DFT results

[r²SCAN] non-crystalline In-Ga oxide of metal composition In:Ga = 1:2, O atom (bonded to 2 In and 1 Ga; 3.91 Å from the defect) at interstitial H (charge -1; as a hydroxyl; nearest metals Ga at 2.5 Å, In at 2.6 Å, Ga at 2.7 Å, In at 2.7 Å and In at 3.5 Å) (remark: such values missed their lab check; a learned potential made the glass; metals trap two of the electrons, and in HSE06 such forms are almost never as stable as charge +1; includes a lasting rearrangement of the glass): ¹⁷O C_Q = 6.88 MHz, asymmetry η_Q of the quadrupole coupling tensor = 0.28
[r²SCAN] non-crystalline InGaZnO₄, O atom (bonded to 2 In and 2 Zn; 3.61 Å from the defect) at interstitial H (charge -1; as a hydroxyl; nearest metals In at 2.6 Å, Zn at 2.6 Å, Ga at 2.7 Å, Ga at 2.8 Å and In at 3.0 Å) (remark: such values missed their lab check; a learned potential made the glass; metals trap two of the electrons, and in HSE06 such forms are almost never as stable as charge +1; includes a lasting rearrangement of the glass): ¹⁷O C_Q = 1.62 MHz, asymmetry η_Q of the quadrupole coupling tensor = 0.60
[LAK on r²SCAN geometries] non-crystalline Ga₂O₃, O atom (bonded to 3 Ga at 1.85 to 1.99 Å), defect-free, quenched sample 2 (remark: such values missed their lab check; a learned potential made the glass): ¹⁷O C_Q = 4.80 MHz
[r²SCAN] non-crystalline In–Ga–Zn oxide with [In]:[Ga]:[Zn] = 4:2:3, O atom (bonded to 1 In and 2 Ga; 3.79 Å from the defect) at an O vacancy holding one H (charge -1; as H on metal; the missing O was bonded to 2 In and 1 Zn; nearest metals In at 1.7 Å, In at 2.1 Å, Zn at 2.1 Å, In at 3.4 Å and In at 3.5 Å) (remark: such values missed their lab check; a learned potential made the glass; metals trap two of the electrons, and in HSE06 such forms are almost never as stable as charge +1): ¹⁷O C_Q = 3.82 MHz, asymmetry η_Q of the quadrupole coupling tensor = 0.67
[r²SCAN] non-crystalline In-Zn oxide of metal composition In:Zn = 1:3, O atom (bonded to 1 In and 3 Zn at 1.93 to 2.21 Å), defect-free, quenched sample 3 (remark: such values missed their lab check; a learned potential made the glass): ¹⁷O C_Q = 2.35 MHz, asymmetry η_Q of the quadrupole coupling tensor = 0.25
[LAK on r²SCAN geometries] non-crystalline Ga-Zn oxide of metal composition Ga:Zn = 1:5, O atom (bonded to 4 Zn; 3.97 Å from the defect) at interstitial H (charge -1; as a hydroxyl; nearest metals Zn at 2.4 Å, Zn at 2.4 Å, Zn at 2.6 Å, Zn at 2.6 Å and Zn at 3.3 Å) (remark: such values missed their lab check; a learned potential made the glass; it may ionize in a larger cell; metals trap two of the electrons, and in HSE06 such forms are almost never as stable as charge +1; includes a lasting rearrangement of the glass; the sign means little, as η is near 1): ¹⁷O C_Q = 2.12 MHz
[r²SCAN] non-crystalline In–Ga–Zn oxide with [In]:[Ga]:[Zn] = 5:1:3, O atom (bonded to 2 In, 1 Ga and 1 Zn; to 3 In and 1 Ga without the defect; 3.68 Å from the defect) at an O vacancy holding two H (charge +2; as one H on metal and a hydroxyl; the missing O was bonded to 3 In and 1 Zn; nearest metals In at 2.1 Å, In at 2.1 Å, In at 2.6 Å, Zn at 2.7 Å and In at 3.6 Å) (remark: such values missed their lab check; a learned potential made the glass; includes a lasting rearrangement of the glass): ¹⁷O C_Q = 3.47 MHz, asymmetry η_Q of the quadrupole coupling tensor = 0.34
[LAK on r²SCAN geometries] non-crystalline In-Zn oxide of metal composition In:Zn = 1:1, O atom (bonded to 3 In and 1 Zn; 3.48 Å from the defect) at interstitial H (charge -1; as a hydroxyl; nearest metals Zn at 2.5 Å, In at 2.6 Å, In at 2.7 Å, Zn at 2.8 Å and In at 2.8 Å) (remark: such values missed their lab check; a learned potential made the glass; it may ionize in a larger cell; metals trap two of the electrons, and in HSE06 such forms are almost never as stable as charge +1; includes a lasting rearrangement of the glass): ¹⁷O C_Q = 2.48 MHz
[r²SCAN with semicore states] non-crystalline In-Ga oxide of metal composition In:Ga = 1:1, O atom (bonded to 1 In and 2 Ga at 1.86 to 2.23 Å), defect-free, quenched sample 4 (remark: such values missed their lab check; a learned potential made the glass): ¹⁷O C_Q = 5.67 MHz
[HSE06 on r²SCAN geometries] amorphous In-Ga oxide (In:Ga = 2:1), O atom (bonded to 4 In at 2.20 to 2.27 Å), defect-free, quenched sample 1 (remark: such values missed their lab check; a learned potential made the glass): ¹⁷O C_Q = 2.70 MHz
[r²SCAN] non-crystalline In–Ga–Zn oxide with [In]:[Ga]:[Zn] = 1:3:6, O atom (bonded to 1 In, 1 Ga and 2 Zn; 2.48 Å from the defect) at an O vacancy (charge +2; the missing O was bonded to 1 Ga and 3 Zn; nearest metals Zn at 2.0 Å, Zn at 2.5 Å, Zn at 2.7 Å, Ga at 2.8 Å and Ga at 3.1 Å) (remark: such values missed their lab check; a learned potential made the glass; includes a lasting rearrangement of the glass; the sign means little, as η is near 1): ¹⁷O C_Q = -1.65 MHz, asymmetry η_Q of the quadrupole coupling tensor = 0.92
[r²SCAN] non-crystalline Ga-Zn oxide of metal composition Ga:Zn = 1:1, O atom (bonded to 2 Ga; to 2 Ga and 1 Zn without the defect; 2.91 Å from the defect) at an O vacancy (charge +2; the missing O was bonded to 2 Ga and 2 Zn; nearest metals Ga at 2.5 Å, Zn at 2.6 Å, Zn at 3.0 Å, Ga at 3.1 Å and Zn at 3.1 Å) (remark: such values missed their lab check; a learned potential made the glass): ¹⁷O C_Q = -5.19 MHz, asymmetry η_Q of the quadrupole coupling tensor = 0.66